Calculations on KVS2O8 (space group #148) with LC-ωPBE (remark: doubtful) yield a calculated maximum gap around the Fermi energy of 9.333 eV.